Simulation summary

Q: What does RPBE//r2SCAN+rVV10 give for a neutral Pb atom on Si's site in clean Si(001)-2×1 (2.36 nm² cell) (remark: r2SCAN+rVV10 missed its lab check)?
A: The segregation energy from the ninth to the top atomic layer, negative if favourable is -1.92 eV, the E(layer 2) − E(layer 9) is -0.61 eV, the E(layer 3, between dimer rows) − E(layer 9) is -0.44 eV, the segregation energy from the ninth to the third atomic layer (under a dimer row), negative if favourable is -0.26 eV, the segregation energy from the ninth to the fourth atomic layer (between the dimer rows), negative if favourable is -0.33 eV and the ΔE$_{seg}$ (L9 → L4, sub-dimer-row site), <0 favourable is 0.03 eV.

Task: estimate the HSE06 on r2SCAN geometries result for a Zn atom (with a share of the trapped electrons; neighbours O at 1.95, 2.08 and 2.09 Å; nearest metal Zn at 2.49 Å; 1.3 Å from the defect) at an O vacancy (charge 0; the missing O was bonded to 1 Ga and 3 Zn; nearest metals Zn at 1.3 Å, Zn at 1.6 Å, Zn at 1.8 Å, Ga at 2.3 Å and Zn at 3.3 Å) in amorphous gallium zinc oxide with an atomic Ga:Zn ratio of 1:5 (remark: such values missed their lab check; a learned potential made the glass).
Answer: C_Q(⁶⁷Zn) -23.4 MHz and quadrupolar asymmetry parameter η$_{Q}$ 0.49

Q: What does HSE06+rVV10 on r2SCAN+rVV10 geometries give for single Hf atom on freestanding pristine monolayer WS$_{2}$ in the 1H phase (remark: the same calculation in r2SCAN+rVV10 missed its lab check; a lower state that displaces an atom of the sheet isn't counted)?
A: The depth of the deepest binding site below the free-atom energy (positive if bound) is 1.99 eV.

Task: estimate the ωB97M-V//ωB97X-D3(BJ) result for gaseous Ga(EtCp) (name: (ethylcyclopentadienyl)gallium).
Answer: C(2p) character of the hole left by vertical ionisation 87 %, Ga(4p) character of the hole left by vertical ionisation 7 % and RMS radius of the orbital vacated by vertical ionization 1.9 Å

Q: What does PBE0-D3(BJ) give for gaseous SiFI3?
A: The distance between bonded Si and F atoms is 1.59 Å and the distance between bonded Si and I atoms is 2.42 Å.

Q: What does r2SCAN+rVV10 give for a single Ru adatom on Al(1 ML, pseudomorphic)/Cu(111) (remark: not checked against measurements; the adatom is metastable, as it's lower once it enters or rearranges the surface; it may sink or react before it hops; the adatom is partly embedded, or the surface buckles under it; the added element's arrangement is assumed)?
A: The E$_{a}$ (exchange mechanism, adatom with surface atom) is 0.000 eV.

Q: What does DFT-PBEsol give for Al on Hf's site in a stack of monoclinic HfO2(010) between Pt(111) electrodes (3.1 Å from the electrode's outer plane at interface 1, in the monoclinic HfO2, at a site bonded to 7 O, 9.4×10¹³ per cm²) (remark: one site in one model; the defect moves or rebonds away from this site; not checked against measurements)?
A: The formation energy at the Fermi level of the electrode, with fcc Al and hcp Hf as reservoirs is 2.19 eV.

Task: estimate the DFT-r2SCAN result for an O atom (neighbours Ga at 1.82 Å (which has 3 O), Ga at 1.90 Å (4 O), Ga at 1.96 Å (5 O); 2.89 Å from the defect) at an O vacancy (charge +1; the missing O was bonded to 2 Ga and 1 Zn; nearest metals Ga at 1.9 Å, Zn at 2.0 Å, Ga at 2.2 Å, Ga at 3.2 Å and Ga at 3.5 Å) in amorphous Ga-Zn oxide (Ga:Zn = 2:1) (remark: not checked against measurements; a learned potential made the glass; this form is never the stable one in HSE06).
Answer: ¹⁷O isotropic hfcc -68.0 MHz, smallest-magnitude principal component of the oxygen-17 hyperfine interaction -53.0 MHz, ¹⁷O hyperfine coupling A$_{yy}$ (intermediate-magnitude principal value) -54.0 MHz and largest-magnitude principal value of the ¹⁷O hyperfine tensor -98.0 MHz

Q: What does rev-vdW-DF2//r2SCAN+rVV10 give for the etch reaction MgF2(s) + CO(g) → MgF2(CO)(g) of MgF$_{2}$ in its bulk form (P42/mnm) (remark: only r2SCAN+rVV10 has a lab check's verdict)?
A: The overall reaction energy per atom removed is 3.40 eV.

Q: What does RPBE//r2SCAN+rVV10 give for the etch step *TiCl + *Cl → TiCl2(g) (the Ti is an adatom, and takes Cl from the terrace) on Cl-covered Ti(0001) (3.4 Cl atoms per nm² on the terrace) (1.19 nm² cell) (remark: not checked against measurements; its electronic state is in doubt; r2SCAN+rVV10's magnetism here may be an artefact)?
A: The activation energy barrier is 0.14 eV and the reverse activation barrier relative to the adsorbed products is 0.21 eV.

Q: What does ωB97X-D3(BJ) give for gaseous HfCp(OMe)3 (name: (cyclopentadienyl)trimethoxohafnium)?
A: The Hirshfeld charge on Hf is 0.73 e, the Cp ligand charge (Hirshfeld) is -0.03 e and the Hirshfeld charge on each methoxy ligand is -0.23 e.

Q: What does DFT-r2SCAN give for an In atom (bonded to 5 O; 2.69 Å from the defect) at interstitial H (charge +1; as a hydroxyl; nearest metals Zn at 2.4 Å, Ga at 2.5 Å, In at 2.7 Å, Zn at 2.8 Å and Ga at 3.1 Å) in amorphous multicomponent oxide with In, Ga and Zn cations in a mole ratio of 2:1:1 (remark: such values missed their lab check, which had only other elements; a learned potential made the glass)?
A: The ¹¹⁵In C_Q is -473 MHz and the quadrupolar asymmetry parameter η$_{Q}$ is 0.51.

Q: What does DD-r2SCAN give for the hydrogen-vacancy pair (H$_{i}$–V$_{Zr}$) in HfZrO$_{4}$ (hafnium zirconate) (Pc, monoclinic) (an ordered alloy, in its lowest form at each charge) (remark: not checked against measurements)?
A: The (−3/−1) level relative to the valence band maximum is 1.97 eV, the pressure coefficient of the (-1/-3) transition level relative to the valence band maximum is 7 meV/GPa and the rate of change with pressure of E$_{C}$ − E$_{T}$ for the (-1/-3) level is 7 meV/GPa.

Q: What does LAK on r2SCAN geometries give for an In atom (bonded to 5 O; 2.59 Å from the defect) at interstitial H (charge -1; as a hydroxyl; nearest metals In at 2.6 Å, Zn at 2.7 Å, In at 2.7 Å, In at 2.7 Å and In at 2.8 Å) in amorphous multicomponent oxide with In, Ga and Zn cations in a mole ratio of 2:1:2 (remark: such values missed their lab check, which had only other elements; a learned potential made the glass; it may ionize in a larger cell; metals trap two of the electrons, and in HSE06 such forms are almost never as stable as charge +1; includes a lasting rearrangement of the glass)?
A: The ¹¹⁵In C_Q is -173 MHz.

Q: What does r2SCAN with spin–orbit coupling + Boltzmann transport with a constant mean free path give for NiAs-type CuSn (r2SCAN structure) (remark: the same calculation in r2SCAN missed its lab check)?
A: The ordinary Hall coefficient R$_{0}$ at 295 K in a weak field parallel to a (negative for electron-like carriers) is -0.422 ×10⁻¹⁰ m³/C, the low-field ordinary Hall coefficient R$_{H}$ at 295 K for B ∥ c is -0.971 ×10⁻¹⁰ m³/C and the ordinary Hall effect (OHE) coefficient averaged over orientations at 295 K (weak field, negative for electrons) is -0.605 ×10⁻¹⁰ m³/C.

Q: What does DFT-HSE06 give for C on Si's site next to Zn on Si's site in diamond cubic Si (Fd-3m) (charge -1, spin 1/2, about Cs symmetry, nucleus: Si with 3 Si at 2.33 to 2.37 Å and 1 Zn at 2.51 Å, with the most spin, mean of 2 alike) (remark: the isotropic part lacks core polarization)?
A: The Fermi-contact hyperfine coupling a for silicon-29 is -131 MHz and the b(²⁹Si) (A∥ = a + 2b) is -26.3 MHz.

Task: estimate the ωB97M-V//r2SCAN+rVV10 result for the etch reaction YF3(s) + 2 pyridine(g) → YF3(py)2(g) (py = pyridine) of YF$_{3}$ in its bulk form (Pnma) (remark: only r2SCAN+rVV10 has a lab check's verdict).
Answer: overall reaction energy per atom removed 2.25 eV

Task: estimate the transition-state theory on rev-vdW-DF2//r2SCAN+rVV10 result for the reaction O-H* + Ru(EtCp)2 → O-Ru(EtCp)* + EtCpH (Ru(EtCp)2 = bis(ethylcyclopentadienyl)ruthenium) at a full inhibitor layer of (dimethylamino)trimethylsilane (bound by SiMe3(NMe2) + H* → SiC3H9* + C2H7N; 2.7 per nm²), less one molecule per cell, on amorphous WO$_{3}$ with 4.1 OH/nm² (model of the native oxide on W) (1.46 nm² cell, gas at 10 Pa) (remark: not checked against measurements; no saddle was found; one patch of a glass that a learned potential made; the products lie above the transition state; with estimated vibrations).
Answer: log10 of the net rate per site in s⁻¹ at 150 °C, for this reaction in the absence of competing ones -26.7, log10 of the net rate per site in s⁻¹ at 250 °C, for this reaction in the absence of competing ones -21.9 and log10 of the net rate per site in s⁻¹ at 350 °C, for this reaction in the absence of competing ones -18.6

Q: What does optB88-vdW//rev-vdW-DF2 give for a (001) slab of Rh$_{2}$Si (Pnma, orthorhombic) (outer planes as cut: Rh/Rh/Si/Rh at depths of 0.0/0.8/1.5/1.7 Å, axes: 5.5 × 3.9 × 7.4 Å) (remark: not checked against measurements)?
A: The surface energy σ (at mid-range chemical potentials) is 2.78 J m⁻².

Q: What does r2SCAN + T-matrix and Boltzmann transport give for a gallium substitutional on carbon in 4H-carborundum (4H polytype, hexagonal (h) C site, charge +2, 3 unpaired electrons, no free-carrier scattering, 1e20 defects/cm³, averaged over directions) (remark: this method missed its lab check on dopants that give free carriers; leaves out scattering by the defect's spin or reorientation)?
A: The κ$_{lat}$ at 300 K with the defects modeled as pure mass disorder is 206 W/(m K).

Task: estimate the HSE06 on r2SCAN geometries result for a Ga atom (bonded to 4 O; 3.90 Å from the defect) at interstitial H (charge -1; as a hydroxyl; nearest metals Zn at 2.6 Å, Zn at 2.7 Å, In at 2.7 Å, In at 2.9 Å and Zn at 3.4 Å) in InGaZnO$_{4}$ with an amorphous structure (remark: such values missed their lab check; a learned potential made the glass; it may ionize in a larger cell; metals trap two of the electrons, and in HSE06 such forms are almost never as stable as charge +1).
Answer: ⁷¹Ga QCC (C_Q) -12.9 MHz

Q: What does HSE06 (relaxed in HSE06) give for a single N-for-O substitution in an amorphous oxide with cation composition In:Ga:Zn = 3:2:1 (at an O site originally bonded to Ga at 1.87 Å, Zn at 2.04 Å, Zn at 2.09 Å, In at 2.10 Å, Fermi level at the conduction band minimum, against ½N2 and ½O2) (remark: a learned potential made the glass; not checked against measurements, and a related check on crystals missed; one site in one model; includes a lasting rearrangement of the glass)?
A: The formation energy in charge state +1 is 6.19 eV.

Task: estimate the ωB97M-V//ωB97X-D3(BJ) result for the gas-phase dissociation WCl5(AsH3) → WCl4(AsH3) + Cl (remark: not checked against measurements).
Answer: bond dissociation energy at 0 K 2.51 eV

Task: estimate the DFT-HSE06 result for the vacancy-sodium pair (V$_{Mg}$–Na$_{Mg}$) in B1 magnesium monoxide (in its lowest form at each charge) (remark: the supercell may bias an open shell's anisotropy; not checked against measurements).
Answer: min. slope of formation energy vs. (001) biaxial tensile strain across orientational variants of the defect, q = +1, E$_{F}$ = VBM -123 meV/%, largest (most positive) strain derivative of the formation energy among defect orientations, (001) biaxial tension, charge state +1, Fermi level at the valence band maximum -108 meV/%, lowest slope of formation energy vs. tensile strain among defect orientations, uniaxial stress along [110], charge +1, Fermi level at the valence band maximum -61 meV/% and max. dE_f/dε over orientations (uniaxial stress ∥ [110], tensile ε > 0, q = +1, E$_{F}$ = E$_{VBM}$) -43 meV/%

Task: estimate the r2SCAN+rVV10 result for the reaction [CHO2]* + Ru(tmm)(CO)3 → [CHO2]Ru(tmm)(CO)2* + CO (Ru(tmm)(CO)3 = tricarbonyl(trimethylenemethane)ruthenium) at a full inhibitor layer of HCOOH (bound by HCOOH + OH* → CHO2* + H2O; 4.1 per nm²) on amorphous SiO$_{2}$ film surface with an areal OH density of 4.1/nm² (1.45 nm² cell) (remark: an unconfirmed saddle; one patch of a glass that a learned potential made; the slab has a lower form).
Answer: Ru–O distance of the forming or breaking bond in the activated complex 2.71 Å and Ru–C distance of the forming or breaking bond in the activated complex 2.74 Å

Q: What does transition-state theory on rev-vdW-DF2//r2SCAN+rVV10 (no better than guessing on published processes) give for the initial uptake of MoCl5 after the inhibitor CF3COOH (100 Pa; a layer with a one-molecule gap in each cell wherever it stays) on clean Mo(110) vs. a-Si$_{3}$N$_{4}$, σ(NH$_{2}$) = 4.3 nm⁻², σ(NH) = 4.3 nm⁻² (precursor at 10 Pa) (remark: this method missed its lab check on sticking probabilities; first steps on ideal surfaces, not a film's selectivity; one patch of a glass that a learned potential made; the limits are for a further step that takes 1 s or no time; the slab has a lower form; this approach missed its lab check on selectivity; uptake on Mo(110) is rough; uptake on Si3N4 is rough)?
A: The lower bound on the orders of magnitude by which uptake is faster on Mo(110) than on Si$_{3}$N$_{4}$ at 250 °C is 4.8, the lower bound on the orders of magnitude by which uptake is faster on Mo(110) than on Si$_{3}$N$_{4}$ at 400 °C is 0.8, the upper limit of log10 of the uptake rate on Mo(110) over that on Si$_{3}$N$_{4}$ at 250 °C is 8.6 and the upper limit of log10 of the uptake rate on Mo(110) over that on Si$_{3}$N$_{4}$ at 400 °C is 7.8.

Task: estimate the rev-vdW-DF2 result for adsorbed cyclo-C(CHC)CCHCHCH on the (111) surface of iridium (remark: this method missed its lab check).
Answer: ΔE$_{form}$ (ref. CH$_{4}$(g) and H$_{2}$(g)) 7.14 eV

Task: estimate the PBE0-D3(BJ)//ωB97X-D3(BJ) result for the gas-phase dissociative ionization e⁻ + ZnMe(NEt2) → Zn(NEt2)⁺ + CH3 + 2 e⁻ (remark: not checked against measurements).
Answer: 0 K thermochemical threshold energy 10.14 eV

Q: What does r2SCAN + Landauer transport give for the Σ77 (8-23)[11-2] symmetric tilt grain boundary in fcc Rh (remark: this method missed its lab check; a lower structure may exist)?
A: The RA is 0.284 fΩ m², the mean reflection coefficient for electrons is 40.2 % and the Landauer–Büttiker conductance per unit area is 1.413 ×10¹⁵ S/m².

Q: What does scalar-relativistic ωB97M-V give for a neutral Nb atom interacting with a neutral Ba atom in vacuum (lowest electronic state found, relative to the separate atoms) (remark: not checked against measurements)?
A: The interaction energy ΔE$_{int}$ at 0.8 Å is 644.9 eV, the interaction energy ΔE$_{int}$ at 0.9 Å is 412.8 eV, the interaction energy ΔE$_{int}$ at 1 Å is 272.5 eV, the interaction energy ΔE$_{int}$ at 1.1 Å is 181.8 eV, the interaction energy ΔE$_{int}$ at 1.2 Å is 122.0 eV and the interaction energy ΔE$_{int}$ at 1.3 Å is 82.10 eV.

Q: What does HSE06 on r2SCAN+rVV10 geometries give for a substrate-free ZrO$_{2}$ film with a thickness of 6 cation layers, cut parallel to the (001) plane of the polar Pca21 crystal (polar axis c, 1×2 cell, with 1 × (F⁻ added on the positive face and O replaced by F on the negative face) per 53 Å² cell) (remark: not checked against measurements; includes the effect of the field from its faces' net charge)?
A: The excess energy normalised to surface area, averaged over both sides, taking the crystal and free HF and H$_{2}$O at 0 K as zero is 1.221 J m⁻² and the total energy referenced to the monoclinic (P21/c) bulk crystal and isolated HF and H$_{2}$O at T = 0 K is 401.6 meV per cation.

Task: estimate the B3LYP-D4/C-PCM result for transition state 3 in the aqueous-phase Si–O scission of the SiO$_{2}$ model cluster Si(OSiH$_{3}$)$_{2}$F-OSiH$_{3}$ by H$_{2}$SO$_{4}$ (3 further explicit waters, etchant at 1 mol/L, its parts already together, associative path; at this point: Si-O breaks).
Answer: Si–O distance to the leaving group 2.153 Å and unsigned wavenumber of the imaginary mode 70 cm⁻¹